Calculations on CaPtTeO6 [P312] (at 300 K) with r2SCAN yield a lattice heat conductivity of 15 W/(m·K), a k_L (no isotope scattering) of 15 W/(m·K), a lattice thermal conductivity at a crystallite size of 100 nm of 9.2 W/(m·K), a lattice thermal diffusivity of 6.4 mm²/s, a C_V per unit volume of 2.31 MJ/(m³ K) and a heat-capacity-weighted anharmonic linewidth-to-frequency ratio in percent of 0.68.
Calculations on Ag4TiTe4 [I-42m] (at 300 K) with r2SCAN+rVV10 yield a percentage ratio of third-order to harmonic forces under classical thermal sampling of 25, a Γ_4ph as a percentage of Γ_total for heat-carrying phonons of 37 and a wave-like tunneling share of κ_L in percent of 14.